First-principles data

Within HSE06, a (001) slab of monoclinic V-Mo compound VMo2 in No. 12 (8.7 Å film) (remark: doubtful: it includes the strain energy of another functional's geometry) is found to have an E_surf of 3.14 J/m2.
A (101) slab of tetragonal Ru-Co-Al compound Ru2CoAl3 in No. 123 (13.9 Å film) was studied in LDA (remark: doubtful: it includes the strain energy of another functional's geometry), where its E_surf equals 2.91 J/m2.
Within SevenNet-l3i5 (machine-learned potential), the (10-10) surface of LaPdPb in P-62m (6.7 Å film) is found to have an E_surf of 0.72 J/m2.
Within HSE06, a (110) slab of tetragonal Sc-Hf-In compound Sc2HfIn in No. 123 (6.9 Å film) (remark: doubtful: it includes the strain energy of another functional's geometry) is found to have an E_surf of 1.32 J/m2.
A (010) slab of orthorhombic CaNbBi2O8 (calcium niobium bismuth oxide) in No. 65 (3.6 Å film) was studied in r2SCAN+D3(BJ)-ATM, where its E_surf equals 1.27 J/m2.
Within r2SCAN, a (10-10) slab of trigonal Ta-W-Mo compound Ta4W2Mo3 in No. 164 (3.9 Å film) is found to have an E_surf of 3.28 J/m2.
A (111) slab of cubic Ni6Zn2C (nickel zinc carbide) in No. 225 (4.2 Å film) was studied in PBEsol, where its E_surf equals 2.18 J/m2.
Within r2SCAN, a (10-11) slab of rhombohedral Ru-Ir compound RuIr4 in No. 166 (4.7 Å film) is found to have an E_surf of 3.03 J/m2.
A (010) slab of monoclinic La-Pd-Zn compound La2PdZn in No. 11 (9.2 Å film) was studied in HSE06 (remark: doubtful: it includes the strain energy of another functional's geometry), where its E_surf equals 0.85 J/m2.
Within HSE12s, a (110) slab of triclinic PdAg2GaF6 (palladium silver gallium fluoride) in No. 2 (9.7 Å film) (remark: doubtful: it includes the strain energy of another functional's geometry) is found to have an E_surf of 0.12 J/m2.
Within PBEsol, a (001) slab of monoclinic Ni-Cu compound NiCu in No. 12 (17.0 Å film) is found to have an E_surf of 2.16 J/m2.
Within PBEsol, a (100) slab of tetragonal ZrCuGeAs in No. 129 (7.4 Å film) is found to have an E_surf of 1.63 J/m2.